DFT results

Q: What does r2SCAN+rVV10 give for bis(cyclopentadienyl)ruthenium adsorbed on a full inhibitor layer of acetic acid (bound by AcOH → C2H3O2* + ½ H2; 5.6 per nm²) on pristine (100) surface of TiN (1.78 nm² supercell)?
A: The shortest ruthenium–hydrogen distance, from the molecule to an inhibitor is 3.01 Å, the precursor Ru height above the top non-hydrogen atom of the undisturbed layer is 2.7 Å and the Q_Bader(adsorbate) is 0.02 e.